Computed values

BaTiAs2O8 (P-3, no. 147), (0001) plane strained biaxially by +4.5%
functional: DFT-LDA
calculated smallest direct gap: 2.650 eV

Ti3MoRh2 (P-3m1, no. 164)
functional: DFT (PBEsol)
lattice constant a: 4.359 Å
lattice constant c: 10.65 Å
density: 8.438 g/cm³
mean distance to the nearest neighbour: 2.624 Å

AuFeClBr3 (P1)
functional: r2SCAN+D3(BJ)
volume: 29.8 Å³ per atom

Cu3BiSe4 (I-42m, no. 121)
functional: r2SCAN+D3(BJ)
density of states within about 0.2 eV of the Fermi level: 0.559 states/eV per atom

Y2IrCo3 (R-3m, no. 166)
functional: HSE06 hybrid DFT
density of states within about 0.2 eV of the Fermi level: 0.297 states/eV per atom
spin polarisation near the Fermi level: -21.25 %
largest spin moment on one atom: 1.992 μB

Co6BSiGe (P-6), spins ferromagnetic
functional: DFT (PBEsol)
lattice constant a: 6.276 Å
lattice constant c: 2.653 Å
density: 8.534 g/cm³
mean distance to the nearest neighbour: 2.192 Å

CuAg2Sn4 (C2/m, no. 12)
functional: r2SCAN meta-GGA
density of states within about 0.2 eV of the Fermi level: 0.345 states/eV per atom
shear modulus (Hill average): 20.66 GPa
Young's modulus (Hill average): 56.32 GPa
Poisson's ratio (Hill average): 0.363
longitudinal speed of sound in a polycrystal: 3.444 km/s
transverse speed of sound in a polycrystal: 1.598 km/s

CSe2 (Cmce), at 1.5 GPa
functional: r2SCAN+rVV10
longest distance from C to its first shell of neighbours: 1.693 Å
change in volume: -11.85 %